First-principles data

compound	space group	case	theory	result
trigonal NbSSe3W	P3m1, No. 156	at 2 GPa	rev-vdW-DF2	average DOS within approximately ±0.2 eV of the Fermi level 0.465 states/eV per atom
tetragonal AlAuLaSi2	I4mm, No. 107	-	rVV10	average DOS within approximately ±0.2 eV of the Fermi level 0.281 states/eV per atom
orthorhombic Ag3Si	Cmmm, No. 65	-	BEEF-vdW	average DOS within approximately ±0.2 eV of the Fermi level 0.338 states/eV per atom; Voigt–Reuss–Hill shear modulus 18.65 GPa; isotropic Young's modulus in the Voigt–Reuss–Hill (VRH) scheme 51.88 GPa; Poisson's ratio (Hill) 0.391; longitudinal sound velocity vl (polycrystalline) 3.564 km s⁻¹; transverse wave speed cT in a polycrystalline solid 1.506 km s⁻¹
hexagonal FeS	P63/mmc, No. 194	-	BLYP	average DOS within approximately ±0.2 eV of the Fermi level 1.267 states/eV per atom
orthorhombic Nb3Sn2V	Amm2, No. 38	-	LAK	average DOS within approximately ±0.2 eV of the Fermi level 0.431 states/eV per atom
monoclinic Al2In2N3Sb	Pm, No. 6	+1.5% biaxial strain in the (100) plane	r²SCAN	average DOS within approximately ±0.2 eV of the Fermi level 0.110 states/eV per atom; strain energy 4.700 meV/atom; ⟨σ∥⟩ (tension positive) 3.057 GPa
TiPt2In	Fm-3m	-	r²SCAN	average DOS within approximately ±0.2 eV of the Fermi level 0.733 states/eV per atom; average Fermi velocity 4.403 10⁵ m/s
AuMnS2	R-3m	-	PBEsol	average DOS within approximately ±0.2 eV of the Fermi level 0.300 states/eV per atom; average Fermi velocity 2.548 10⁵ m/s; electron spin polarization in an energy window around EF -69.41 %; Voigt–Reuss–Hill shear modulus 43.02 GPa; isotropic Young's modulus in the Voigt–Reuss–Hill (VRH) scheme 114.1 GPa; C11 140.8 GPa
orthorhombic Bi3Ca2	Immm, No. 71	-	PBEsol	average DOS within approximately ±0.2 eV of the Fermi level 0.442 states/eV per atom; Voigt–Reuss–Hill shear modulus 13.47 GPa; isotropic Young's modulus in the Voigt–Reuss–Hill (VRH) scheme 36.47 GPa; Poisson's ratio (Hill) 0.354; longitudinal sound velocity vl (polycrystalline) 2.818 km s⁻¹; transverse wave speed cT in a polycrystalline solid 1.340 km s⁻¹
Ag4SnBi	F-43m	-	HSE06	average DOS within approximately ±0.2 eV of the Fermi level 0.424 states/eV per atom
tetragonal GeTaTi	I4/mmm, No. 139	-	HSE06	average DOS within approximately ±0.2 eV of the Fermi level 0.393 states/eV per atom
Mg4Ag3Ga	P4/mmm	-	HSE06	average DOS within approximately ±0.2 eV of the Fermi level 0.266 states/eV per atom
tetragonal NiTi2Zr	P4/mmm, No. 123	-	LDA	average DOS within approximately ±0.2 eV of the Fermi level 0.915 states/eV per atom; average Fermi velocity 2.884 10⁵ m/s
rhombohedral CuGaLaNi	R3m, No. 160	-1.5% uniaxial strain along [1-100]	r²SCAN+rVV10	average DOS within approximately ±0.2 eV of the Fermi level 0.668 states/eV per atom; average Fermi velocity 4.128 10⁵ m/s; strain energy 1.573 meV/atom; uniaxial stress (tension positive) -1.853 GPa
hexagonal CuInY	P63/mmc, No. 194	on the lattice of ScCuIn	PBEsol	average DOS within approximately ±0.2 eV of the Fermi level 0.606 states/eV per atom; direction-averaged Drude plasma frequency 5.472 eV; bare in-plane plasma frequency ωp,ab 4.421 eV; bare c-axis plasma frequency ωp,c 7.123 eV; (ρλ)_avg over directions 10.07 10⁻¹⁶ Ω m²; product of resistivity and electron mean free path in the ab plane 15.20 10⁻¹⁶ Ω m²
trigonal Au2MoPt2	P-3m1, No. 164	-	SCAN	average DOS within approximately ±0.2 eV of the Fermi level 0.798 states/eV per atom